Simulation summary

amorphous Ti33.33O66.67, C_i center by HSE06 (remark: this method missed its lab check; a learned potential made the glass; only 3 of 6 sites gave a value) → standard deviation of the vertical +1 → +2 trap level above the valence band edge, taken over sites 0.08 eV, standard deviation of the vertical 0 → +1 trap level above the valence band edge, taken over sites 0.34 eV
amorphous Zr2Al2O7, interstitial Co by HSE06 (remark: this method missed its lab check; a learned potential made the glass; only 3 of 6 sites gave a value) → standard deviation of the vertical +4 → +3 trap level above the valence band edge, taken over sites 0.14 eV
amorphous In2O3, interstitial Ni by HSE06 (remark: this method missed its lab check; a learned potential made the glass; only 2 of 6 sites gave a value) → standard deviation of the vertical +4 → +3 trap level above the valence band edge, taken over sites 0.45 eV
amorphous Si3N4, Cd on Si's site by HSE06 (remark: this method missed its lab check in oxides; a learned potential made the glass) → standard deviation of the vertical -1 → -2 trap level above the valence band edge, taken over sites 0.40 eV